Nb2WS5Se (Cm, #8) by r2SCAN+D3(BJ) → mean spacing of the layers 6.126 Å
Ni6Zn8Ga (R-3), (0001) surface, 9.7 Å film by GGA-PBEsol → theoretical band gap 0.00 eV
Nb4W3Mo4(110) surface (C2/m, #12), 4.4 Å thick by HSE06 (remark: doubtful: it includes the strain energy of another functional's geometry) → surface energy 3.13 J/m2
MnFe2Co2 (P3m1, #156), Al dopant on a Co site (site 4 of 4), 25% Al-doped by GGA-PBEsol (remark: doubtful) → lattice constant a 2.485 Å, lattice constant c 19.66 Å, mean distance from the doped site to its 12 nearest neighbours 2.503 Å, change in volume per atom 5.245 %